DFT results

Crystal & Symmetry & System & Functional & Remark & Result \\
\hline
alpha-quartz silica & - & B at an interstitial site, net spin 0 μB at charge +3 and 1 μB at charge +2 & HSE & one charge is never the lowest (negative U); an unsure charge correction; the carrier changes its orbital on the way; one vibration describes it poorly; from an extrapolated curve; such barriers missed their lab check, and real ones can be far lower & activation barrier for capture of an electron at charge +3, Marcus model 0.06 eV; Marcus barrier height for hole trapping at the defect with charge +2 0.00 eV \\
monoclinic zirconium dioxide & No. 14 & Sb-on-Zr substitution, net spin 0 μB at charge +1 and 1 μB at charge 0 & HSE & one charge is never the lowest (negative U); such barriers missed their lab check, and real ones can be far lower & activation barrier for capture of an electron at charge +1, Marcus model 0.02 eV \\
alpha-aluminum oxide & No. 167 & Ge-on-Al substitution, net spin 0 μB at charge -1 and 1 μB at charge -2 & HISS & one charge is never the lowest (negative U); from an extrapolated curve; such barriers missed their lab check, and real ones can be far lower & activation barrier for capture of an electron at charge -1, Marcus model 0.11 eV \\
diamond cubic silicon & - & defect pair of Li at an interstitial site and a substitutional Au dopant, net spin 3 μB at charge +1 and 2 μB at charge 0 & DD-r2SCAN & the spin is unsure; such barriers missed their lab check, and real ones can be far lower & activation barrier for capture of an electron at charge +1, Marcus model 1.82 eV; classical activation energy for hole capture at charge 0, from the CC diagram 0.09 eV; Marcus barrier height for hole trapping at the defect with charge 0 0.07 eV \\
periclase (magnesium oxide) & - & Pd-on-Mg substitution, net spin 2 μB at charge 0 and 1 μB at charge -1 & DD-r2SCAN & such barriers missed their lab check, and real ones can be far lower & activation barrier for capture of an electron at charge 0, Marcus model 0.51 eV \\
c-indium(III) oxide & - & Zn-on-In substitution, on the In site with 6 O neighbours at a mean 2.19 Å, net spin 2 μB at charge +1 and 1 μB at charge 0 & DD-r2SCAN & the same atoms are lower as another defect; such barriers missed their lab check, and real ones can be far lower & activation barrier for capture of an electron at charge +1, Marcus model 0.45 eV \\
β-Si3N4 & P63/m & Si on N's site next to interstitial H, on the N site with 3 Si neighbours at a mean 1.74 Å, net spin 1 μB at charge +1 and 0 μB at charge 0 & HISS & one charge is never the lowest (negative U); such barriers missed their lab check, and real ones can be far lower & activation barrier for capture of an electron at charge +1, Marcus model 2.07 eV; Marcus barrier height for hole trapping at the defect with charge 0 0.01 eV \\
2H-aluminum nitride & - & Sb-on-N substitution, net spin 1 μB at charge +1 and 0 μB at charge 0 & HISS & the carrier changes its orbital on the way; such barriers missed their lab check, and real ones can be far lower & Marcus barrier height for hole trapping at the defect with charge 0 0.74 eV \\
zinc-blende ZnSe & F-43m & Pb on Zn's site, net spin 0 μB at charge +2 and 1 μB at charge +1 & HSE & such barriers missed their lab check, and real ones can be far lower & activation barrier for capture of an electron at charge +2, Marcus model 1.62 eV; classical activation energy for hole capture at charge +1, from the CC diagram 0.00 eV; Marcus barrier height for hole trapping at the defect with charge +1 0.00 eV \\
anatase titanium dioxide & - & Mg-on-Ti substitution, net spin 2 μB at charge +2 and 1 μB at charge +1 & HISS & the same atoms are lower as another defect; from an extrapolated curve; such barriers missed their lab check, and real ones can be far lower & activation barrier for capture of an electron at charge +2, Marcus model 0.49 eV \\
cubic boron arsenide & No. 216 & Mn-on-B substitution, net spin 3 μB at charge +1 and 4 μB at charge 0 & DD-r2SCAN & may be a broken-symmetry spin state; such barriers missed their lab check, and real ones can be far lower & Marcus barrier height for hole trapping at the defect with charge 0 0.00 eV \\
beta-gallium(III) oxide & No. 12 & Se-on-O substitution, on the O site with 4 Ga neighbours at a mean 2.01 Å, net spin 1 μB at charge +5 and 0 μB at charge +4 & HSE & it has rearranged away from the named sites; one charge is never the lowest (negative U); an unsure charge correction; such barriers missed their lab check, and real ones can be far lower & activation barrier for capture of an electron at charge +5, Marcus model 1.00 eV \\
o-hafnia & No. 29 & C-on-O substitution, on the O site with 4 Hf neighbours at a mean 2.18 Å, net spin 0 μB at charge +4 and 1 μB at charge +3, in a metastable form at charge +3 & HISS & it has rearranged away from the named sites; such barriers missed their lab check, and real ones can be far lower & activation barrier for capture of an electron at charge +4, Marcus model 0.04 eV; Marcus barrier height for hole trapping at the defect with charge +3 2.26 eV \\
cubic carbon (C) & No. 227 & substitutional Se dopant, net spin 1 μB at charge +1 and 0 μB at charge 0 & DD-r2SCAN & such barriers missed their lab check, and real ones can be far lower & activation barrier for capture of an electron at charge +1, Marcus model 0.74 eV \\
zinc-blende ZnS & F-43m & Ag on Zn's site, net spin 1 μB at charge 0 and 0 μB at charge -1 & HISS & such barriers missed their lab check, and real ones can be far lower & Marcus barrier height for hole trapping at the defect with charge -1 0.15 eV \\
HfZrO4 & Pc & Sr on Hf's site, net spin 0 μB at charge 0 and 1 μB at charge -1 & DD-r2SCAN & a lower electronic state was found; one charge is never the lowest (negative U); the host also self-traps holes; from an extrapolated curve; such barriers missed their lab check, and real ones can be far lower & Marcus barrier height for hole trapping at the defect with charge -1 0.24 eV \\